DFT results

The reaction PhNMe2 → C8H10N* + H* (by C-H scission, with the H going to the surface's N; PhNMe2 = N,N-dimethylaniline) on bare TiN(100) (1.16 nm² cell) was studied in optB88-vdW//r2SCAN+rVV10 (remark: r2SCAN+rVV10 missed its lab check on barriers), where its energy barrier with respect to the adsorbed state equals 1.52 eV and its ΔETS (vs. separated reactants) equals 0.11 eV.

Within r2SCAN+rVV10, a C atom (in C6H16HfN2; bonded to 3 H and N; C-N 1.47 Å) of the adsorbed product of the step O-H* + O-Hf(NEtMe)3* → (O)2Hf(NEtMe)2* + HNEtMe (earlier: Hf(NEtMe)4 binds at O-H and loses NEtMe as HNEtMe) on hydroxylated m-HfO2(-111) with terminal and bridging OH coverages of 2.3 and 2.3 nm⁻² (at a coverage of 0.76/nm²) (remark: the product may have lower forms) is found to have a distance from C to its nearest bonded H neighbour of 1.09 angstrom, a distance from C to its farthest bonded H neighbor of 1.10 angstrom and a perpendicular height above the outermost heavy atom of the adsorbate-free substrate of 1.3 angstrom.

A complex of S on a lattice site and a F interstitial defect (S(Si)–F(i)) in c-Si (charge +1, atom: F with 1 Si at 1.62 Å, part of the defect) was studied in r2SCAN ΔSCF (remark: such values missed their lab check, which had only other elements; one k-point can split like atoms by about 0.3 eV), where its ΔEB(F 1s) relative to F_i (q = +1) equals -2.09 eV, its initial-state F 1s binding-energy shift with respect to the F interstitial with charge +1 equals -2.23 eV and its final-state contribution to the F 1s core-level shift relative to interstitial F in charge state +1 equals 0.14 eV.

Within HSE06 ΔSCF, the mean line of the regular Si atoms inside the amorphous SiO2 in a stack of SiO2/Si(001) under 1.5% biaxial compressive strain (remark: one small model of the interface; the frozen core made Si's shifts 12% too large in test molecules; includes this model's interface dipole) is found to have a Si 2p core-level shift with respect to the mean binding energy in the silicon interior of 4.20 eV.

An ordered monolayer of the carboxylic acid C3H6O2 (R-COOH → RCOO* + ½ H2, R = ethyl) on bare Mo(110) surface was studied in r2SCAN+rVV10 on rev-vdW-DF2 geometries (remark: this kind of calculation missed its lab check; at one density or more, a carboxylate has bent over, and binds through its carbon too), where its surface coverage that minimizes the energy per molecule (out of 3.58, 4.09 and 4.77) equals 3.58 molecules/nm².

Within r²SCAN, one O atom captured by the Al monovacancy in Ni2Al3 (space group P-3m1) (energetically preferred Al site, 3 Al in the coordination shell of O, a single Ni transferred to the Al sublattice from its normal position) is found to have an O LVM energy (lowest of 3 modes, fixed host) of 30 meV, an energy quantum of the second-highest of the three localised oxygen vibrations with the host held fixed of 56 meV and a highest vibrational mode energy ħω of O (host atoms fixed) of 69 meV.

Within HSE06//r2SCAN+rVV10, the removal of one surface atom as GaF3(g) on initially bare a-InGaZnO4 after replacement of 6.0 O/nm² with F (2 F per O replaced) (surface unit cell of 1.16 nm²) (remark: not checked against measurements; an upper bound; one patch of a glass that a learned potential made) is found to have a ΔE_removal at the most favorable site found, with any ligands drawn from the surface of 3.56 eV.

A C atom (in C12H27HfO3; bonded to O and 3 C; one of 3 alike) of the adsorbed product of the step N-H* + Hf(OtBu)4 → N-Hf(OtBu)3* + tBuOH on β-Si3N4 (0001) facet functionalized with NH2 at 6.0/nm² and NH at 6.0/nm² (at a coverage of 0.67/nm²) was studied in r2SCAN+rVV10 (remark: the product may have lower forms), where its carbon–oxygen bond length equals 1.42 angstrom, its length of the shortest carbon–carbon bond equals 1.52 angstrom, its longest C-C bond distance equals 1.53 angstrom and its perpendicular height above the outermost heavy atom of the adsorbate-free substrate equals 3.2 angstrom.

A La substitutional on In (La(In)) in zinc-blende InP (uncharged) was studied in HSE06 (partly with r2SCAN force constants) + T-matrix and Boltzmann transport (remark: the same calculation in r2SCAN missed its lab check; from a small supercell, whose images affect the defect strongly), where its lattice thermal conductivity at room temperature for a defect concentration of 1 × 10¹⁷ cm⁻³ equals 70.0 W m-1 K-1, its 300 K lattice thermal conductivity at a defect density of 1E18 cm-3 equals 61.2 W m-1 K-1, its 300 K lattice thermal conductivity at a defect density of 1E19 cm-3 equals 42.4 W m-1 K-1, its kph (300 K, defect conc. 1e20 cm⁻³) equals 23.5 W m-1 K-1 and its lattice thermal conductivity κL (300 K, 1e21 defects/cm³) equals 9.72 W m-1 K-1.

Within vdW-DF2, butanal adsorbed on bare Ru(0001) (molecularly adsorbed at 0.99 per nm²) (remark: the same calculation in r2SCAN+rVV10 missed its lab check) is found to have an adsorbate binding energy Eb (more negative = stronger binding) of -0.67 eV.

Within r2SCAN with HSE06 band edges, a La substitutional on Ta (La(Ta)) in Ta3N5 (space group Cmcm) (occupying 8f with 6 N neighbours averaging 2.09 Å, pure elements as chemical-potential references) (remark: not checked against measurements) is found to have a formation energy for EF in the middle of the band gap of 2.79 eV and a most stable charge state with the Fermi level at midgap of 0.00 e.

the gas-phase dissociation Ru(Me-amd)2(CO)⁻ (rearranged) → Ru(Me-amd)2⁻ + CO (Me-amd: N,N'-dimethylacetamidinato) was studied in ωB97M-V//ωB97X-D3(BJ) (remark: not checked against measurements; far from the other functionals; the double hybrid and the other functionals disagree), where its reaction energy for dissociation at 0 K equals 2.12 eV.

Within PBEsol + Kubo-Greenwood, hydrogen atoms inserted at random interstitial positions in Ir (space group Fm-3m) (c = 2.9/100 per lattice site, no phonons, direction-averaged) (remark: not checked against measurements; the extrapolation to zero broadening is over 20% unsure; spin-orbit coupling, which is left out, would probably raise it) is found to have a residual (zero-temperature) resistivity of 0.71 μΩ-cm and a residual resistivity per unit defect concentration of 0.25 μΩ cm per % of sites.

the gas-phase ligand exchange Ru(Me-amd)2(CO)2 + Al(CH3)3 → Ru(Me-amd)(CH3)(CO)2 + Al(Me-amd)(CH3)2 (Me-amd: N,N'-dimethylacetamidinate) was studied in r2SCAN-D4//ωB97X-D3(BJ) (remark: not checked against measurements), where its relative enthalpy ΔH of the singlet TS in step 2 of 2 at 298 K (separated reactants as zero) equals -78.1 kJ mol⁻¹.

A Zr atom (in C12H33N4Zr; bonded to 4 N, and to O of the surface) of reacted Zr(NEtMe)4 (turned into C12H33N4Zr (with H from the slab, on O)) on OH-terminated α-quartz SiO2(0001) with 9.7 OH nm⁻² as geminal silanols (at a coverage of 0.70/nm²) was studied in r2SCAN+rVV10 (remark: other products may be lower), where its distance from Zr to its nearest bonded N neighbour equals 2.03 angstrom, its distance from Zr to its farthest bonded N neighbor equals 2.41 angstrom, its length of the Zr-O bond to the substrate equals 2.26 angstrom and its perpendicular height above the outermost heavy atom of the adsorbate-free substrate equals 2.6 angstrom.

Within r²SCAN, α-Al3Y (DFT-r2SCAN optimised crystal structure) is found to have a ρ₀λ product along a (constant mean free path approximation) of 26.4 ×10⁻¹⁶ Ω m², a resistivity–mean free path product for transport along c, constant-λ approximation of 11.0 ×10⁻¹⁶ Ω m² and a ρλ (constant λ, from direction-averaged σ) of 18.0 ×10⁻¹⁶ Ω m².

Within r2SCAN+rVV10, C2H6 adsorbed on fluorinated rutile TiO2(110), with 5.2 terminal F and 5.2 bridging F per nm² (coverage 0.87 per nm², intact) (remark: not checked against measurements; depends on the slab's thickness; the surface is metastable, as it has a lower form) is found to have an adsorbate binding energy Eb (more negative = stronger binding) of -0.21 eV.

Within r2SCAN+rVV10//rev-vdW-DF2, the reaction TiCpCl* → Ti(Cp)* + Cl* on Al-terminated γ-TiAl(110) (remark: this method puts whole depositions too far uphill; the energy of spin polarization is rev-vdW-DF2's; the slab's lower magnetic state isn't used) is found to have a ΔEr (each adsorbed species calculated separately) of 0.34 eV.

polar orthorhombic (Pca21) HfO2 with Lu on 6.25% of the cation sites and compensating vacancies on 1.56% of the O sites (stress-free, one quasi-random Hf30Lu2O63 cell, uniform polarization reversal with the polar and spacer layers swapping roles) was studied in r2SCAN+rVV10 (remark: this method missed its lab check; another path to the same state is lower; real films switch at far lower fields), where its Ec,int from the path's maximum slope, forward direction equals 17.9 MV/cm and its ideal coercive field from the steepest point of the switching energy profile, backward equals 15.8 MV/cm.

[SeO(OH)2](aq) (trigonal-pyramidal coordination, total spin 0) was studied in B3LYP-D4/C-PCM with 12 explicit outer waters, where its d_avg(Se=O) equals 1.649 angstrom, its d_avg(Se–OH) equals 1.781 angstrom, its ⟨nHB⟩ donated to outer-shell waters equals 2 and its average number of hydrogen bonds accepted from outer-sphere water molecules equals 3.

Within r2SCAN+rVV10//rev-vdW-DF2, hydrogen transfer to the surface (SiH2I2* → SiHI2* + H*) on tetragonal MoSi2(112) with Si termination and an initial Si adatom density of 16.9 nm⁻² (1.24 nm² surface supercell) (remark: the same calculation in rev-vdW-DF2 missed its lab check on clean surfaces' barriers; the layer has a lower arrangement that the search missed; the surface itself rearranges; counts from the reactant's rearranged layer; a lower path, on which other bonds change too, may exist; the clean surface was searched harder than the layer) is found to have a change in transition-state energy from the clean surface, with both energies relative to the gas of 0.05 eV.

Within DD-PBE0 + transition-state theory with r2SCAN prefactors, H_i in a-In-Ga-Zn-O (In:Ga:Zn = 2:2:1) (mean over samples) (remark: a learned potential made the glass; the activation energy is too high, to judge by measurements) is found to have a log10 D (cm²/s) at 100 °C, EF at the CBM, with trapping in charge state -1 of -19.7, a log10 D (cm²/s) at 200 °C, EF at the CBM, with trapping in charge state -1 of -15.8, a log10 D (cm²/s) at 300 °C, EF at the CBM, with trapping in charge state -1 of -13.2 and a log10 D (cm²/s) at 400 °C, EF at the CBM, with trapping in charge state -1 of -11.4.

An O atom (neighbours Ga at 1.86 Å (which has 4 O), Ga at 1.88 Å (4 O), Ga at 1.89 Å (3 O); 3.09 Å from the defect) at an O vacancy holding one H (charge 0; as H on metal; the missing O was bonded to 3 In and 1 Ga; nearest metals Zn at 1.7 Å, Ga at 1.8 Å, In at 2.5 Å, Zn at 2.9 Å and Zn at 3.5 Å) in amorphous In-Ga-Zn-O (In:Ga:Zn = 3:1:2) was studied in LAK on r2SCAN geometries (remark: not checked against measurements; a learned potential made the glass; this form is never the stable one in HSE06), where its ¹⁷O isotropic hfcc equals -65.9 MHz, its smallest-magnitude ¹⁷O A-tensor principal component equals -56.8 MHz, its oxygen-17 principal hyperfine parameter A of intermediate magnitude equals -56.9 MHz and its largest-magnitude principal value of the ¹⁷O hyperfine tensor equals -83.9 MHz.

Within r2SCAN-D4//ωB97X-D3(BJ), the gas-phase ion-pair formation e⁻ + Hacnac → CH3NHC(CH)CH3⁺ (rearranged) + CH3CO⁻ + e⁻ (parent molecule: 4-methylamino-3-penten-2-one) (remark: not checked against measurements) is found to have a thermochemical threshold at 0 K of 9.04 eV.

gaseous Ni(CO)3(N2) (name: tricarbonyl(dinitrogen)nickel) was studied in ωB97M-V without VV10//ωB97X-D3(BJ) (remark: not checked against measurements), where its rotationally averaged electronic polarisability in the static limit equals 13.0 Å3.

Within HSE06, wz-AlN with O impurities on 12.5% of anion lattice sites, compensated by vacancies on 4.17% of cation lattice sites (variable-cell relaxation to zero stress, Al46N42O6 supercell) is found to have a longitudinal bulk acoustic wave velocity along the c axis, open circuit of 10.71 km s⁻¹.

NH2 adsorbed on Rh(111) with an Cl precoverage of 4.0 nm⁻² (1.01 nm² surface supercell) was studied in RPBE//rev-vdW-DF2 (remark: the same calculation in rev-vdW-DF2 missed its lab check on clean surfaces), where its formation energy relative to NH3(g) and H2(g) equals 0.26 eV and its weakening of adsorption relative to the clean surface (positive if weaker) equals 0.18 eV.

The reaction Si-O + H2 → Si-H + H-O of one molecule with one Si-O bond in Si36O75H6 model of amorphous SiO2 with a 1:6 OH-to-Si ratio (single reaction site picked for a low TS: breaking bond 1.63 Å, first shell of attacked Si 4 O, first shell of leaving O 2 Si, angle at leaving atom 138°) was studied in PBE0-D3(BJ) on r2SCAN+rVV10 geometries (remark: the glass is a bond-switching model), where its calculated zone-centre energy gap of the cell prior to the molecule's arrival equals 8.26 eV, its calculated Eg (supercell, Γ, pre-reaction complex) equals 8.30 eV, its calculated supercell bandgap at the Γ point in the transition state equals 8.11 eV and its calculated Γ-point band gap of the product supercell equals 8.02 eV.

HfO2 (polar orthorhombic Pca2₁) doped with Ba on 3.12% of the cation sublattice and charge-balanced by vacancies on 1.56% of O sites ((001) film, εxx = εyy = +1%, single SQS cell (Hf31BaO63), lowest unconstrained switching pathway found, 32 f.u. switched) was studied in r2SCAN+rVV10 (remark: not checked against measurements; the path passes a structure below both polar states), where its ΔEsw (switching barrier) equals 33.1 meV per formula unit.

An O atom (bonded to 2 In and 1 Ga; 3.59 Å from the defect) at an O vacancy (charge 0; the missing O was bonded to 2 In and 1 Ga; nearest metals Ga at 1.6 Å, In at 1.7 Å, In at 2.2 Å, Zn at 2.7 Å and Ga at 2.7 Å) in amorphous In-Ga-Zn-O (In:Ga:Zn = 1:3:2) was studied in HSE06 on r2SCAN geometries (remark: such values missed their lab check; a learned potential made the glass), where its C_Q (e²qQ/h) of ¹⁷O equals 5.69 MHz.

Within B2GP-PLYP-D3(BJ)//ωB97X-D3(BJ), the gas-phase dissociative ionization e⁻ + WEtF5 → WF5⁺ + C2H5 + 2 e⁻ (remark: not checked against measurements) is found to have a thermochemical threshold at 0 K of 10.97 eV.

Within PBEsol on HSE06 geometries, a complex of a N substitutional on O and a N substitutional on O (N(O)–N(O)) in α-Al2O3 (charge +1, spin 1/2, about C1 symmetry, nucleus: Al with 4 O at 1.76 to 2.22 Å and 2 N at 1.86 to 2.05 Å, 2.05 Å from the atom with the most spin) (remark: the sign means little, as η is near 1) is found to have a ²⁷Al CQ of 8.11 MHz.